Calculated properties

Within r2SCAN meta-GGA, an O atom (bonded to 1 In, 1 Ga and 2 Zn; 3.50 Å from the defect) at an O vacancy holding two H (charge +2; as one H on metal and a hydroxyl; the missing O was bonded to 2 In, 1 Ga and 1 Zn; nearest metals Ga at 2.0 Å, In at 2.2 Å, Zn at 2.5 Å, In at 2.5 Å and Zn at 3.2 Å) in amorphous InGaZnO4 (remark: such values missed their lab check; a learned potential made the glass) is found to have a quadrupole coupling C_Q of ¹⁷O of 1.47 MHz and a field-gradient asymmetry η of 0.81.